DFT results

amorphous HfO2 with 6.7 OH per nm², reaction Hf(NMe2)4 → HfC8H24N4(H)* (in which the surface's O-H bond parts, with what it took from the surface in brackets; Hf(NMe2)4 = tetrakis(dimethylamido)hafnium) at a full inhibitor layer of butanoic acid (bound by nPrCOOH + OH* → C4H7O2* + H2O; 5.0 per nm²), 1.19 nm² cell, gas at 10 Pa by transition-state theory on r2SCAN+rVV10 (remark: not checked against measurements; a higher saddle may lie on the way; a surface atom is drawn up, over an unknown barrier; an unconfirmed saddle; one patch of a glass that a learned potential made; with estimated vibrations) → log10 of the prefactor of the reaction from the adsorbed state in s⁻¹ at 250 °C 9.9, base-10 logarithm of the unimolecular rate constant from the adsorbed state in s⁻¹ at 250 °C -21.2
Ru(0001) (clean surface), reaction HfCp(NMe2)3 → Hf(C5H5)(NMe2)2* + NMe2* (HfCp(NMe2)3 = (cyclopentadienyl)tris(dimethylamido)hafnium) at a full inhibitor layer of (dimethylamino)dimethyl(octyl)silane (bound by SiMe2(nOct)(NMe2) → SiC12H28N* + ½ H2; 1.9 per nm²), less one molecule per cell,, 1.57 nm² cell, gas at 10 Pa by transition-state theory on r2SCAN+rVV10 (remark: not checked against measurements; the inhibitors move aside, over an unknown barrier; the reference layer relaxed to a lower form; with estimated vibrations) → log10 of the prefactor of the reaction from the adsorbed state in s⁻¹ at 250 °C 8.4, base-10 logarithm of the unimolecular rate constant from the adsorbed state in s⁻¹ at 250 °C -8.8
H/O/TiN(111) with a full O layer on the next-layer N sites and an H:O ratio of 1:3, H sitting on O, reaction O-H* + Hf(MeCp)2Me(OMe) → O-Hf(MeCp)2Me* + MeOH (Hf(MeCp)2Me(OMe) = methoxo(methyl)bis(methylcyclopentadienyl)hafnium), 1.62 nm² cell, gas at 10 Pa by transition-state theory on r2SCAN+rVV10 (remark: this method missed its lab check on sticking probabilities; the saddle may be that of another motion; with estimated vibrations) → log10 of the prefactor of the reaction from the adsorbed state in s⁻¹ at 250 °C 12.4, base-10 logarithm of the unimolecular rate constant from the adsorbed state in s⁻¹ at 250 °C -6.1
W(110) (clean surface), reaction [C4H9S]* + Hf(NMe2)4 → NMe2* + [C4H9S]Hf(NMe2)3 (Hf(NMe2)4 = tetrakis(dimethylamido)hafnium) at a full inhibitor layer of butanethiol (bound by BuSH → C4H9S* + ½ H2; 6.1 per nm²), 1.48 nm² cell, gas at 10 Pa by transition-state theory on r2SCAN+rVV10 (remark: not checked against measurements; an inhibitor lifts off the surface, over an unknown barrier; from a constrained structure, not a true saddle; with estimated vibrations) → log10 of the prefactor of the reaction from the adsorbed state in s⁻¹ at 250 °C 8.5, base-10 logarithm of the unimolecular rate constant from the adsorbed state in s⁻¹ at 250 °C -70.7
Cu(111) (clean surface), reaction HfCp2Me2 → HfC11H13* + CH3* (HfCp2Me2 = bis(cyclopentadienyl)dimethylhafnium) at a full inhibitor layer of pyridine (bound by pyridine → C5H4N* + ½ H2; 4.7 per nm²), less one molecule per cell,, 1.48 nm² cell, gas at 10 Pa by transition-state theory on r2SCAN+rVV10 (remark: not checked against measurements; a surface atom is drawn up, over an unknown barrier; from a constrained structure, not a true saddle; with estimated vibrations) → log10 of the prefactor of the reaction from the adsorbed state in s⁻¹ at 250 °C 12.0, base-10 logarithm of the unimolecular rate constant from the adsorbed state in s⁻¹ at 250 °C -24.2